First-principles data

diamond (C), Al(C), q = -1, defect density 1×10²⁰ cm⁻³, without phonon-carrier scattering
functional: r2SCAN + T-matrix and Boltzmann transport
remark: this method missed its lab check on dopants that give free carriers
300 K lattice thermal conductivity with phonon MFPs boundary-limited to 20 nm: 61.6 W/mK
300 K lattice thermal conductivity with phonon MFPs boundary-limited to 100 nm: 166 W/mK
300 K lattice thermal conductivity with phonon MFPs boundary-limited to 1000 nm: 361 W/mK